Simulation summary

amorphous ternary oxide containing indium and zinc in a mole ratio of 1 to 1, O atom (bonded to 4 Zn; 3.46 Å from the defect) at interstitial H (charge -1; as a hydroxyl; nearest metals Zn at 2.4 Å, Zn at 2.5 Å, Zn at 2.8 Å, Zn at 2.8 Å and Zn at 2.8 Å) by LAK on r2SCAN geometries (remark: such values missed their lab check; a learned potential made the glass; it may ionize in a larger cell; metals trap two of the electrons, and in HSE06 such forms are almost never as stable as charge +1) => oxygen-17 quadrupolar coupling C_Q 2.04 MHz
Mo3Si [Pm-3n, cubic], Cl at an interstitial site, another low-energy site, Cl with 1 Si and 3 Mo neighbors, 1.39 Å from the nearest ideal Si lattice position by PBEsol on rescaled r2SCAN geometries (remark: not checked against measurements) => ZPE-uncorrected site energy measured from the r2SCAN-preferred chlorine site (coordination of 1 Si and 3 Mo) 0.08 eV
substrate-free ZrO2 film with a thickness of 6 cation layers, cut parallel to the (001) plane of the polar Pca21 crystal, polar direction c, 1×2 lateral cell, positive face capped with 2 OH⁻ and negative face with 2 H⁺, 1 Be atoms on the Zr sublattice and 1 vacant O site per 53 Å² cell, dopants confined to the outermost cation layer of the negative-polarity face by r2SCAN+rVV10 (remark: not checked against measurements) => mean bond-vector displacement upon doping in cation plane 1, counted from the positive polarization face 0.00 angstrom, mean bond-vector displacement upon doping in cation plane 2, counted from the positive polarization face 0.01 angstrom, mean bond-vector displacement upon doping in cation plane 3, counted from the positive polarization face 0.02 angstrom, mean bond-vector displacement upon doping in cation plane 4, counted from the positive polarization face 0.07 angstrom, mean bond-vector displacement upon doping in cation plane 5, counted from the positive polarization face 0.31 angstrom, mean bond-vector displacement upon doping in cation plane 6, counted from the positive polarization face 0.73 angstrom
an Al vacancy near the interface of Si3N4 on the polar faces of Al0.25Ga0.75N, 1.4 Å into the Al0.25Ga0.75N from interface 2, the N face, (000-1), of Al0.25Ga0.75N against Si3N4, at a site bonded to 4 N by DFT-HSE06 (remark: one site in one model) => net spin moment of the cell at charge -3 0.00 Bohr magnetons, minimum N–N distance across the vacancy (q = -3) 2.88 angstrom
amorphous In-Ga oxide (In:Ga = 1:5), O atom (neighbours Ga at 1.81 Å (which has 4 O), Ga at 2.03 Å (6 O), Ga at 2.05 Å (5 O), Ga at 2.19 Å (5 O); 2.34 Å from the defect) at an O vacancy (charge +2; the missing O was bonded to 3 Ga; nearest metals Ga at 2.1 Å, Ga at 2.5 Å, Ga at 2.8 Å, Ga at 3.1 Å and Ga at 3.2 Å) by r2SCAN with a full core hole (remark: such values missed their lab check; a learned potential made the glass) => shift in the O K-edge absorption threshold with respect to the same atom without the defect -0.55 eV, centre-of-gravity shift of the O K-edge absorption spectrum with respect to the same atom in the defect-free cell -0.33 eV
adsorbed SiHI3 on the Ni-terminated δ-phase Ni2Si(100) slab (lattice parameters b < a < c) with a preadsorbed Si coverage of 15.3 nm⁻², 1.05 nm² surface supercell by r2SCAN+rVV10//rev-vdW-DF2 (remark: the same calculation in rev-vdW-DF2 missed its lab check on clean surfaces) => Ead (negative = bound) -0.74 eV
the gas-phase ligand exchange Ru(acac)3 + BH3 → RuH(acac)2 + BH2OC(CH3)(CHC(CH3)(O)), acac: acetylacetonate by ωB97X-D3(BJ) => ΔSr(T = 298 K, P = 1 bar) 41.9 J/(mol K), ΣZPE(products) − ΣZPE(reactants) 12.0 kJ mol⁻¹
zinc-blende SiGe [F-43m], P on Ge's site next to interstitial O, an ordered alloy, charge 0, spin 1/2, about Cs symmetry by r2SCAN on HSE06 geometries (remark: this charge is never the stable one; probably depends on the cell's size; sensitive to the k-mesh) => total net spin on germanium atoms 0.25 electrons, total net spin on oxygen atoms 0.03 electrons, total net spin on phosphorus atoms 0.11 electrons, total net spin on silicon atoms 0.61 electrons
amorphous mixed oxide of indium, gallium and zinc in the atomic proportions 2:1:1, In atom (neighbours O at 2.05, 2.09, 2.12, 2.19 and 2.34 Å; nearest metal Ga at 2.95 Å; 2.66 Å from the defect) at an O vacancy (charge +1; the missing O was bonded to 2 In, 1 Ga and 1 Zn; nearest metals Ga at 2.2 Å, Zn at 2.2 Å, In at 2.4 Å, In at 2.7 Å and In at 3.2 Å) by LAK on r2SCAN geometries (remark: not checked against measurements; a learned potential made the glass; the isotropic part lacks core polarization; this form is never the stable one in HSE06) => A_iso(¹¹⁵In) 230 MHz, weakest principal hyperfine coupling to the indium-115 nucleus 212 MHz, principal hyperfine parameter Aii of ¹¹⁵In (second largest in magnitude) 216 MHz, principal hyperfine parameter Aii of ¹¹⁵In (largest in magnitude) 263 MHz
bare β-Si3N4(0001), reaction WF5* → WF4* + F* (further dissociation; following WF6 → WF5* + F*; the grafted W is bonded to three N of the surface), 1.50 nm² cell by transition-state theory on RPBE//r2SCAN+rVV10 (remark: not checked against measurements; the starting surface has a lower form) => log₁₀ of the first-order rate constant for barrier crossing at 100 °C, in s⁻¹ 3.5, log₁₀ of the first-order rate constant for barrier crossing at 200 °C, in s⁻¹ 5.4, log₁₀ of the first-order rate constant for barrier crossing at 300 °C, in s⁻¹ 6.7, log₁₀ of the first-order rate constant for barrier crossing at 400 °C, in s⁻¹ 7.6
Zn2SiO4 (amorphous), reaction Zn-O + H2 → Zn-H + H-O of one molecule with one Zn-O bond, at a 1.87 Å Zn–O bond taken as representative, attacked Zn coordinated to 4 O, leaving O to 1 Si and 2 Zn at angles of 111° and 127° to the bond, IS with the molecule adjacent by r2SCAN+rVV10 (remark: a learned potential made the glass) => net atomic charge on the attacked Zn (Bader) 1.36 e, QTAIM charge of the leaving O atom -1.45 e, q_Bader(attacking H of the molecule) 0.02 e, partial charge (Bader) on the transferred H 0.00 e
dissociation step *cyclo[CH(SiI3)CHCHCHCH] → *C5H5 + *SiI3 on HfSi(210) (Si-terminated, axes b < c < a) by harmonic transition-state theory on rev-vdW-DF2 (remark: this method missed its lab check on barriers; it probably has a faster way to split; further bonds break past the saddle) => log10(k1/s⁻¹), forward step, T = 200 °C 9.3, log10(k1/s⁻¹), forward step, T = 300 °C 10.1, log10(k1/s⁻¹), forward step, T = 400 °C 10.6, log₁₀ of the surface reaction probability per collision from the gas phase at 300 °C 0.0
H transfer to the surface (AlH(CH3)2* → Al(CH3)2* + H*) on the Al-terminated Al3Ti(110) slab with a preadsorbed Cl layer of 10.0 atoms nm⁻², 1.4 nm² surface supercell by harmonic transition-state theory on RPBE//rev-vdW-DF2 (remark: the layer has a lower arrangement that the search missed; the barrier may be far too high, as the path may not begin at the reactant's lowest pose; the saddle has no imaginary mode on a rigid slab; the surface itself rearranges; may include a further rebuilding of the surface; any barrier to entering the layer is left out) => log10 of the probability of reaction per impinging gas molecule at 300 °C, provided the layer does not block it -5.1
scission of surface-bound CH3CH(CH)NCHCNC(CH3)CH3 into surface-bound CH3C(CH3)NCCHN and CH3CHCH on the Co/Si termination of CoSi2(110) by harmonic transition-state theory on optB88-vdW//rev-vdW-DF2 (remark: the same calculation in rev-vdW-DF2 missed its lab check on barriers) => log10(k1/s⁻¹), forward step, T = 200 °C 6.2, log10(k1/s⁻¹), forward step, T = 300 °C 7.5, log10(k1/s⁻¹), forward step, T = 400 °C 8.4, log10 of the reverse reaction rate per site in s⁻¹ at unit coverages and 300 °C 2.9
amorphous ternary oxide containing indium and zinc in a mole ratio of 5 to 1, Zn atom (bonded to 4 O; 2.75 Å from the defect) at an O vacancy holding one H (charge -1; as H on metal; the missing O was bonded to 3 In; nearest metals In at 1.7 Å, In at 2.0 Å, In at 2.3 Å, In at 2.9 Å and Zn at 3.4 Å) by DFT-r2SCAN (remark: not checked against measurements; a learned potential made the glass; the structure isn't a minimum in HSE06; it may ionize in a larger cell; metals trap two of the electrons, and in HSE06 such forms are almost never as stable as charge +1; without the cell's charged background, about 0.2 eV higher per unit of positive charge; with the core hole its sign may differ) => initial-state chemical shift of the Zn 1s binding energy from its mean in the defect-free film 0.20 eV, Zn 1s binding energy shift without final-state effects, relative to the same atom in the absence of the defect 0.10 eV
AlN, Ti substituting for Al adjacent to Ca substituting for Al, lowest formation energy configuration for each q by DFT-r2SCAN (remark: its two charges lie on unlike sites or axes; not checked against measurements) => trap level Et − Ev (1+/0) 0.13 eV, linear pressure coefficient of ε(+1/0) − E_VBM 0 meV/GPa, pressure coefficient of the (+1/0) transition level relative to the conduction band, as depth below the CBM 42 meV/GPa
gaseous WO2S, name: dioxosulfidotungsten by G0W0@ωB97X-D3(BJ)//ωB97X-D3(BJ) (remark: not checked against measurements) => ionisation energy of occupied level 7, counted from the highest, degenerate levels grouped 13.8 eV, ionisation energy of occupied level 8, counted from the highest, degenerate levels grouped 14.2 eV, ionisation energy of occupied level 9, counted from the highest, degenerate levels grouped 14.5 eV, ionisation energy of occupied level 10, counted from the highest, degenerate levels grouped 20.9 eV, ionisation energy of occupied level 11, counted from the highest, degenerate levels grouped 28.5 eV
amorphous mixed oxide of indium, gallium and zinc in the atomic proportions 1:1:2, hydroxyl's O at interstitial H (charge +1) by LAK ΔSCF on r2SCAN geometries (remark: a learned potential made the glass; without the cell's charged background, about 0.2 eV higher per unit of positive charge; some sites include a lasting rearrangement of the glass) => O 1s XPS binding-energy shift from the element's average in the defect-free film (mean over the 3 sites with a bonding environment of 1 In, 1 Ga and 1 Zn) 2.01 eV, O 1s core-level binding energy shift relative to the O average in the defect-free film, averaged over the 9 sites bonded to 1 In and 2 Zn 1.63 eV, avg. ΔBE(O 1s) (3 sites bonded to 3 Zn, vs. mean O BE of the defect-free film) 1.57 eV
alpha-Al2O3 [R-3c], Ga on Al's site next to a vacancy of Al, charge -1, spin 1, about C1 symmetry, nucleus: Al with 6 O at 1.83 to 1.96 Å, 1.87 Å from the atom with the most spin by r2SCAN on HSE06 geometries => ²⁷Al nuclear quadrupole coupling constant (NQCC) -1.77 MHz, net spin within the atom's Voronoi cell -0.007 electrons
CdTe, P substituting for Te, charge -1, atom: Te with 4 Cd at 2.83 to 2.90 Å, 4.6 Å from the defect by r2SCAN ΔSCF (remark: such values missed their lab check, which had only other elements) => Te 3d core-level shift relative to the perfect crystal -0.31 eV, initial-state contribution to the Te 3d core-level shift relative to the perfect crystal -0.30 eV, ΔEB(Te 3d) due to final-state effects (vs. the pristine host) -0.01 eV
MgZnSe2 [P-4m2], Ni on Zn's site, an ordered alloy by DFT-HSE06 => r_min(Ni–Se), charge state q = 0 2.43 angstrom, off-centre displacement of the Ni atom at charge 0 0.13 angstrom, r_min(Ni–Se), charge state q = -1 2.43 angstrom, off-centre displacement of the Ni atom at charge -1 0.07 angstrom
an S vacancy near the interface of amorphous HfO2 on monolayer MoS2, 1.5 Å into the monolayer MoS2 from interface 1, at a site bonded to 3 Mo by TASK (remark: one site in one model; one charge is only metastable; a nearby site is lower; a lower state of another sort isn't counted; a broken-symmetry spin state; the same calculation in HSE06 missed its lab check) => (-1/-2) charge transition level above the VBM of monolayer MoS2 2.01 eV
Al replacing Si near the interface of SiO2 on the polar Al0.25Ga0.75N surfaces, 1.9 Å into the amorphous SiO2 from interface 2, the N face, (000-1), of Al0.25Ga0.75N against SiO2, at a site bonded to 1 N + 3 O, Fermi level at the VBM of Al0.25Ga0.75N, against fcc Al and Si by HISS (remark: one site in one model; a hybrid's energy for a metal is a doubtful reference; not checked against measurements) => ΔEf, charge state 0 1.12 eV, ΔEf, charge state -1 2.94 eV
amorphous InGaZnO4 (cooled at 270 K/ps), O atom (bonded to 2 In and 1 Ga; 3.19 Å from the defect) at an O vacancy with one H 2.3 Å away (charge -1; as H on metal; the missing O was bonded to 2 In and 2 Zn; the metals nearest to the vacant site are Zn at 1.6 Å, In at 1.8 Å, Zn at 1.9 Å, In at 2.3 Å and Ga at 3.4 Å) by DFT-r2SCAN (remark: such values missed their lab check; a learned potential made the glass; it may ionize in a larger cell; metals trap two of the electrons, and in HSE06 such forms are almost never as stable as charge +1) => oxygen-17 quadrupolar coupling C_Q 4.49 MHz, asymmetry parameter η of the electric field gradient tensor 0.38